thermal ALD of Ru on Ru(0001) from Ru(dmpd)2, then NH3, then H2, doses: 10 Pa for 2 s then 100 Pa for 10 s then 100 Pa for 10 s, with 5 s purges, dmpd: 2,4-dimethylpentadienyl
functional: a mean-field microkinetic model on r2SCAN+rVV10//rev-vdW-DF2 (worse than guessing on published processes)
remark: this model missed its lab check; the model has no sink for the precursor's carbon, so any that stays limits growth; no growth of Ru, with solid C favoured; that may be false, as this functional puts deposition too far uphill
net Ru growth per cycle at 200 °C: 0.096 atoms/nm²